Calculated properties

optB88-vdW//rev-vdW-DF2 gives *SiHF → *SiF + *H over Rh(211) (remark: the same calculation in rev-vdW-DF2 missed its lab check) an energy barrier for the surface reaction from the adsorbed initial state of 0.14 eV.

optB88-vdW//rev-vdW-DF2 predicts that the reaction AlH(Cp)* → AlH* + (Cp)* on Al-terminated RuAl(100) (remark: this method puts whole depositions too far uphill) has a reaction energy at infinite separation of the adsorbed species of -0.12 eV.

DFT-HSE06 predicts that Si on Al's site in wurtzite AlN in P63mc (charge 0, spin 1/2, about Cs symmetry, nucleus: Si with 4 N at 1.80 to 1.89 Å, part of the defect and with the most spin) (remark: this charge is never the stable one; the isotropic part lacks core polarization) has a ²⁹Si principal hyperfine coupling constant (smallest in magnitude) of -88.9 MHz, a ²⁹Si hyperfine parameter A<sub>2</sub> (principal values ordered by magnitude) of -89.1 MHz and a silicon-29 hyperfine interaction along the principal axis of strongest coupling of -152 MHz.

DFT-PBEsol gives a single Ti_ad on bare, dimerized Si(100) (buckled, p(2×2)) (remark: the same calculation in r2SCAN+rVV10 missed its lab check on metal adatoms) an E<sub>b</sub> of the adatom relative to the free atom (negative = bound) of -5.981 eV.